When Bi10Te3 (R-3m) is calculated with r2SCAN+rVV10, the lightness (L*) is 88, the CIE a* is -3, the b* coordinate in CIELAB colour space is -4 and the chroma C* is 4.
We ran r2SCAN meta-GGA on Rh2Sr3 (Cmmm) and found that its lightness (L*) is 74, its CIE a* is 1, its b* coordinate in CIELAB colour space is 1 and its chroma C* is 1.
We ran r2SCAN meta-GGA on SrNi2Sb2 (I4/mmm) and found that its lightness (L*) is 74, its CIE a* is 5, its b* coordinate in CIELAB colour space is 14 and its chroma C* is 15.
We ran r2SCAN meta-GGA on Ga2AgSc5 (I4/mcm) and found that its lightness (L*) is 73, its CIE a* is 7, its b* coordinate in CIELAB colour space is 11 and its chroma C* is 14.
When Zn6AuRh (Fmmm) is calculated with r2SCAN meta-GGA, the lightness (L*) is 84, the CIE a* is 0.00, the b* coordinate in CIELAB colour space is 3 and the chroma C* is 3.
When Sc5Si2Bi2 (Cmce) is calculated with r2SCAN meta-GGA, the lightness (L*) is 72, the CIE a* is 2, the b* coordinate in CIELAB colour space is 3 and the chroma C* is 3.
When NiSmGe3 (Cmmm) is calculated with r2SCAN meta-GGA, the lightness (L*) is 78, the CIE a* is 0.00, the b* coordinate in CIELAB colour space is 4 and the chroma C* is 4.
When PdY4TeSe2 (P2/m) is calculated with r2SCAN+rVV10, the lightness (L*) is 61, the CIE a* is 4, the b* coordinate in CIELAB colour space is -1 and the chroma C* is 4.
We ran r2SCAN meta-GGA on IrRu2 (Cmcm) and found that its lightness (L*) is 86, its CIE a* is -2, its b* coordinate in CIELAB colour space is -3 and its chroma C* is 4.
We ran r2SCAN meta-GGA on MnRh2Si (P4/mmm) and found that its lightness (L*) is 71, its CIE a* is 1, its b* coordinate in CIELAB colour space is 3 and its chroma C* is 3.
When CoFeLa2Si2 (P-4m2) is calculated with r2SCAN meta-GGA, the lightness (L*) is 71, the CIE a* is 8, the b* coordinate in CIELAB colour space is -2 and the chroma C* is 8.
We ran r2SCAN meta-GGA on Ga4Mg3 (Immm) and found that its lightness (L*) is 93, its CIE a* is -2, its b* coordinate in CIELAB colour space is -1 and its chroma C* is 2.
We ran r2SCAN meta-GGA on Fe5Ge (Cmmm) and found that its lightness (L*) is 78, its CIE a* is 2, its b* coordinate in CIELAB colour space is 2 and its chroma C* is 3.
We ran r2SCAN meta-GGA on AlPdCa (Pnma) and found that its lightness (L*) is 81, its CIE a* is 4, its b* coordinate in CIELAB colour space is -1 and its chroma C* is 5.
When Ru6Nb5Sb (Immm) is calculated with r2SCAN meta-GGA, the lightness (L*) is 81, the CIE a* is 0.00, the b* coordinate in CIELAB colour space is -1 and the chroma C* is 1.
When ordered Ga0.1875Al0.8125 (Amm2) is calculated with r2SCAN meta-GGA, the lightness (L*) is 96, the CIE a* is 0.00, the b* coordinate in CIELAB colour space is -1 and the chroma C* is 1.
We ran r2SCAN meta-GGA on Al2ZnPt4Y (R-3m) and found that its lightness (L*) is 85, its CIE a* is -3, its b* coordinate in CIELAB colour space is 8 and its chroma C* is 9.
When SrAu5Sn2 (Immm) is calculated with r2SCAN meta-GGA, the lightness (L*) is 84, the CIE a* is -3, the b* coordinate in CIELAB colour space is 7 and the chroma C* is 8.
When Ga2ZnPt2Y (P-3m1) is calculated with r2SCAN meta-GGA, the lightness (L*) is 78, the CIE a* is 8, the b* coordinate in CIELAB colour space is 14 and the chroma C* is 16.
We ran r2SCAN+rVV10 on Te (C2/m) and found that its lightness (L*) is 97, its CIE a* is 0.00, its b* coordinate in CIELAB colour space is 0.00 and its chroma C* is 0.00.
When Sn2Pt2Mg (Pmmn) is calculated with r2SCAN meta-GGA, the lightness (L*) is 82, the CIE a* is 0.00, the b* coordinate in CIELAB colour space is 11 and the chroma C* is 11.
We ran r2SCAN+U on V2AlSr3O9 (P-3m1) and found that its lightness (L*) is 53, its CIE a* is -2, its b* coordinate in CIELAB colour space is -9 and its chroma C* is 9.
When PtPd4La2Ge3 (P-4m2) is calculated with r2SCAN meta-GGA, the lightness (L*) is 78, the CIE a* is -2, the b* coordinate in CIELAB colour space is 8 and the chroma C* is 8.
When Ru2WTa3 (P4/mmm) is calculated with r2SCAN meta-GGA, the lightness (L*) is 81, the CIE a* is 0.00, the b* coordinate in CIELAB colour space is 1 and the chroma C* is 1.